{"compound": "monoclinic GaAl₃Sr₂Se₈", "space_group": "Pm", "method": "MACE-MPA-0 (machine-learned potential)", "lowest zone-center optical phonon frequency (negative if imaginary) [cm^-1]": 42.22}